Simulation summary

Fe4PdNi7 in #2, neutral Ni-on-Fe antisite defect (next to 3 Fe, 8 Ni and 1 Pd), 24-atom cell / HSE12s / electronic DOS in a window of about ±0.4 eV centered on the Fermi energy 0.245 states/eV per atom / spin polarization near the Fermi level -17.42 % / total magnetization of the cell 37.12 μB / largest atomic spin magnetic moment 3.429 μB